DFT (r2SCAN) gives Pd₂YPr [Pmmn] a ρ_calc of 7.79 g/cc, a decomposition energy (negative if stable) of 6 meV per atom and an electronic density of states at the Fermi level N(E_F) of 0.62 per eV per atom.